Computed values

amorphous InGaZnO4 (cooled at 3 K/ps), O atom (bonded to 1 In and 2 Ga at 1.82 to 2.29 Å), defect-free, quenched sample 8 | DFT-r2SCAN (remark: such values missed their lab check; a learned potential made the glass) | quadrupole coupling C_Q of ¹⁷O: 4.45 MHz | field-gradient asymmetry η: 0.38
amorphous In-Ga oxide (In:Ga = 1:2), O atom (bonded to 2 In and 1 Ga; 3.54 Å from the defect) at interstitial H (charge -1; as H on metal; nearest metals Ga at 1.8 Å, In at 1.9 Å, In at 2.7 Å, Ga at 2.9 Å and Ga at 3.4 Å) | HSE06 on r2SCAN geometries (remark: such values missed their lab check; a learned potential made the glass; usually not the lowest form at this charge) | quadrupole coupling C_Q of ¹⁷O: 5.78 MHz
amorphous In-Ga-Zn oxide (In:Ga:Zn = 3:2:1), O atom (bonded to 3 In and 1 Ga; 3.84 Å from the defect) at interstitial H (charge +1; as a hydroxyl; nearest metals Ga at 2.4 Å, In at 2.6 Å, In at 2.9 Å, In at 2.9 Å and In at 3.1 Å) | LAK on r2SCAN geometries (remark: such values missed their lab check; a learned potential made the glass; includes a lasting rearrangement of the glass) | quadrupole coupling C_Q of ¹⁷O: 3.08 MHz
amorphous In-Ga-Zn oxide (In:Ga:Zn = 5:1:6), O atom (bonded to 1 In, 1 Ga and 1 Zn; 2.70 Å from the defect) at an O vacancy holding one H (charge -1; as H on metal; the missing O was bonded to 1 In, 1 Ga and 2 Zn; nearest metals Zn at 1.9 Å, Ga at 1.9 Å, In at 2.2 Å, Zn at 2.3 Å and Zn at 3.4 Å) | DFT-r2SCAN (remark: such values missed their lab check; a learned potential made the glass; it may ionize in a larger cell; metals trap two of the electrons, and in HSE06 such forms are almost never as stable as charge +1) | quadrupole coupling C_Q of ¹⁷O: 3.43 MHz | field-gradient asymmetry η: 0.62
amorphous In-Ga-Zn-O (In:Ga:Zn = 1:1:4), O atom (bonded to 3 In and 1 Zn; 3.79 Å from the defect) at interstitial H (charge +1; as a hydroxyl; nearest metals Zn at 2.3 Å, Zn at 2.5 Å, Zn at 2.5 Å, In at 2.6 Å and Ga at 2.7 Å) | HSE06 on r2SCAN geometries (remark: such values missed their lab check; a learned potential made the glass) | quadrupole coupling C_Q of ¹⁷O: -2.65 MHz
amorphous indium zinc oxide with an atomic In:Zn ratio of 1:3, O atom (bonded to 2 In and 2 Zn; 2.91 Å from the defect) at an O vacancy holding two H (charge 0; as two H on metals; the missing O was bonded to 2 In and 2 Zn; nearest metals Zn at 1.9 Å, Zn at 2.3 Å, In at 2.4 Å, In at 2.6 Å and Zn at 2.7 Å) | HSE06 on r2SCAN geometries (remark: such values missed their lab check; a learned potential made the glass; includes a lasting rearrangement of the glass) | quadrupole coupling C_Q of ¹⁷O: 1.77 MHz
amorphous indium zinc oxide with an atomic In:Zn ratio of 1:5, O atom (bonded to 4 Zn; 3.68 Å from the defect) at an O vacancy (charge 0; the missing O was bonded to 1 In and 4 Zn; nearest metals Zn at 1.7 Å, Zn at 1.7 Å, In at 2.3 Å, Zn at 2.3 Å and Zn at 2.4 Å) | LAK on r2SCAN geometries (remark: such values missed their lab check; a learned potential made the glass; it may ionize in a larger cell) | quadrupole coupling C_Q of ¹⁷O: 3.26 MHz
amorphous In-Ga-Zn-O (In:Ga:Zn = 4:2:3), O atom (bonded to 2 In and 1 Ga; 2.83 Å from the defect) at interstitial H (charge -1; as H on metal; nearest metals In at 1.8 Å, In at 2.0 Å, Ga at 2.1 Å, In at 2.6 Å and In at 3.5 Å) | LAK on r2SCAN geometries (remark: such values missed their lab check; a learned potential made the glass; usually not the lowest form at this charge) | quadrupole coupling C_Q of ¹⁷O: 3.85 MHz
amorphous In-Ga-Zn-O (In:Ga:Zn = 5:1:3), O atom (bonded to 2 In and 2 Zn; 2.93 Å from the defect) at interstitial H (charge +1; as a hydroxyl; nearest metals Zn at 2.3 Å, In at 2.6 Å, In at 2.7 Å, In at 2.8 Å and In at 2.9 Å) | DFT-r2SCAN (remark: such values missed their lab check; a learned potential made the glass) | quadrupole coupling C_Q of ¹⁷O: 0.98 MHz | field-gradient asymmetry η: 0.88
amorphous gallium zinc oxide with an atomic Ga:Zn ratio of 2:1, O atom (bonded to 2 Ga and 1 Zn; 2.64 Å from the defect) at an O vacancy holding one H (charge +1; as H on metal; the missing O was bonded to 3 Ga; nearest metals Ga at 1.9 Å, Ga at 2.4 Å, Ga at 2.6 Å, Ga at 3.0 Å and Zn at 3.3 Å) | DFT-r2SCAN (remark: such values missed their lab check; a learned potential made the glass; includes a lasting rearrangement of the glass) | quadrupole coupling C_Q of ¹⁷O: 4.82 MHz | field-gradient asymmetry η: 0.52
amorphous In-Ga-Zn oxide (In:Ga:Zn = 3:1:2), O atom (bonded to 3 In and 1 Zn; 3.50 Å from the defect) at interstitial H (charge -1; as H on metal; nearest metals Zn at 1.7 Å, In at 2.0 Å, Ga at 2.9 Å, Zn at 2.9 Å and Zn at 3.2 Å) | HSE06 on r2SCAN geometries (remark: such values missed their lab check; a learned potential made the glass; usually not the lowest form at this charge; the sign means little, as η is near 1) | quadrupole coupling C_Q of ¹⁷O: 1.85 MHz
amorphous In-Ga-Zn-O (In:Ga:Zn = 2:1:1), O atom (bonded to 2 In and 2 Zn; 2.72 Å from the defect) at an O vacancy (charge 0; the missing O was bonded to 2 In, 1 Ga and 1 Zn; nearest metals Ga at 1.7 Å, In at 2.0 Å, In at 2.2 Å, Zn at 2.2 Å and Zn at 3.1 Å) | DFT-r2SCAN (remark: such values missed their lab check; a learned potential made the glass; it may ionize in a larger cell) | quadrupole coupling C_Q of ¹⁷O: -1.70 MHz | field-gradient asymmetry η: 0.56
amorphous In-Ga-Zn-O (In:Ga:Zn = 1:3:6), O atom (bonded to 1 Ga and 3 Zn; 2.81 Å from the defect) at an O vacancy (charge 0; the missing O was bonded to 1 Ga and 2 Zn; nearest metals Ga at 1.5 Å, Zn at 1.6 Å, Zn at 2.6 Å, Ga at 2.9 Å and Zn at 3.7 Å) | HSE06 on r2SCAN geometries (remark: such values missed their lab check; a learned potential made the glass; includes a lasting rearrangement of the glass; the sign means little, as η is near 1) | quadrupole coupling C_Q of ¹⁷O: 2.10 MHz
amorphous In-Ga-Zn-O (In:Ga:Zn = 1:2:1), O atom (bonded to 1 In, 1 Ga and 1 Zn; 2.97 Å from the defect) at an O vacancy holding one H (charge +1; as H on metal; the missing O was bonded to 1 Ga and 3 Zn; nearest metals Zn at 1.7 Å, Zn at 1.9 Å, Zn at 2.1 Å, Ga at 2.7 Å and In at 3.5 Å) | DFT-r2SCAN (remark: such values missed their lab check; a learned potential made the glass) | quadrupole coupling C_Q of ¹⁷O: 5.30 MHz | field-gradient asymmetry η: 0.23
amorphous In-Ga-Zn-O (In:Ga:Zn = 2:1:2), O atom (bonded to 2 Ga and 1 Zn; to 1 In and 2 Ga without the defect; 2.65 Å from the defect) at interstitial H (charge -1; as H on metal; nearest metals Ga at 1.7 Å, Ga at 1.8 Å, In at 2.7 Å, Zn at 3.0 Å and Ga at 3.3 Å) | DFT-r2SCAN (remark: such values missed their lab check; a learned potential made the glass; usually not the lowest form at this charge) | quadrupole coupling C_Q of ¹⁷O: 3.97 MHz | field-gradient asymmetry η: 0.39
amorphous indium zinc oxide with an atomic In:Zn ratio of 1:2, O atom (bonded to 3 In and 1 Zn; 3.09 Å from the defect) at an O vacancy holding one H (charge -1; as H on metal; the missing O was bonded to 2 In and 2 Zn; nearest metals Zn at 1.9 Å, Zn at 2.0 Å, In at 2.2 Å, In at 2.4 Å and Zn at 3.3 Å) | LAK on r2SCAN geometries (remark: such values missed their lab check; a learned potential made the glass; it may ionize in a larger cell; metals trap two of the electrons, and in HSE06 such forms are almost never as stable as charge +1; the sign means little, as η is near 1) | quadrupole coupling C_Q of ¹⁷O: -1.75 MHz
amorphous In-Ga-Zn oxide (In:Ga:Zn = 2:1:3), O atom (of a hydroxyl; neighbours Zn at 2.23 Å (which has 4 O), Zn at 2.28 Å (5 O), In at 2.35 Å (6 O), In at 2.44 Å (6 O); H at 0.974 Å; 0.97 Å from the defect) at interstitial H (charge -1; as a hydroxyl; nearest metals Zn at 2.5 Å, Zn at 2.6 Å, In at 2.7 Å, In at 2.9 Å and Zn at 2.9 Å) | LAK on r2SCAN geometries (remark: such values missed their lab check; a learned potential made the glass; it may ionize in a larger cell; metals trap two of the electrons, and in HSE06 such forms are almost never as stable as charge +1) | quadrupole coupling C_Q of ¹⁷O: -7.03 MHz | field-gradient asymmetry η: 0.19
amorphous Ga2O3, O atom (bonded to 3 Ga; 2.80 Å from the defect) at an O vacancy holding one H (charge -1; as H on metal; the missing O was bonded to 3 Ga; nearest metals Ga at 1.7 Å, Ga at 1.9 Å, Ga at 2.3 Å, Ga at 3.4 Å and Ga at 3.6 Å) | DFT-r2SCAN (remark: such values missed their lab check; a learned potential made the glass; metals trap two of the electrons, and in HSE06 such forms are almost never as stable as charge +1) | quadrupole coupling C_Q of ¹⁷O: 3.47 MHz | field-gradient asymmetry η: 0.74
amorphous indium gallium oxide with an atomic In:Ga ratio of 3:1, O atom (bonded to 3 In at 2.03 to 2.10 Å), quenched sample no. 4, free of defects | DFT-r2SCAN (remark: such values missed their lab check; a learned potential made the glass) | quadrupole coupling C_Q of ¹⁷O: 5.32 MHz | field-gradient asymmetry η: 0.20
amorphous In-Ga-Zn-O (In:Ga:Zn = 2:2:1), O atom (bonded to 1 In, 1 Ga and 1 Zn; 3.84 Å from the defect) at interstitial H (charge +1; as a hydroxyl; nearest metals Ga at 2.4 Å, In at 2.5 Å, Zn at 2.8 Å, Ga at 2.9 Å and In at 3.4 Å) | HSE06 on r2SCAN geometries (remark: such values missed their lab check; a learned potential made the glass) | quadrupole coupling C_Q of ¹⁷O: 4.97 MHz
amorphous In-Ga-Zn-O (In:Ga:Zn = 1:3:2), O atom (bonded to 1 Ga and 3 Zn at 1.85 to 2.16 Å), quenched sample no. 1, free of defects | r2SCAN with semicore states (remark: such values missed their lab check; a learned potential made the glass) | quadrupole coupling C_Q of ¹⁷O: -2.43 MHz
amorphous In-Ga-Zn-O (In:Ga:Zn = 1:1:2), O atom (bonded to 2 In, 1 Ga and 1 Zn; 3.27 Å from the defect) at an O vacancy holding one H (charge +1; as H on metal; the missing O was bonded to 2 In and 2 Zn; nearest metals In at 1.9 Å, Zn at 2.5 Å, In at 2.6 Å, Zn at 3.0 Å and Zn at 3.4 Å) | HSE06 on r2SCAN geometries (remark: such values missed their lab check; a learned potential made the glass) | quadrupole coupling C_Q of ¹⁷O: -1.76 MHz
amorphous In-Ga-Zn-O (In:Ga:Zn = 3:1:1), O atom (bonded to 2 In and 1 Ga at 1.83 to 2.17 Å), quenched sample no. 4, free of defects | r2SCAN with semicore states (remark: such values missed their lab check; a learned potential made the glass) | quadrupole coupling C_Q of ¹⁷O: 3.58 MHz
amorphous In-Zn oxide (In:Zn = 1:1), O atom (bonded to 2 In and 3 Zn at 1.93 to 2.55 Å), defect-free, quenched sample 4 | HSE06 on r2SCAN geometries (remark: such values missed their lab check; a learned potential made the glass) | quadrupole coupling C_Q of ¹⁷O: -2.74 MHz